Calculated properties

AcHO (R-3m) / r2SCAN+D3(BJ) / energy of formation: -2.39 eV/atom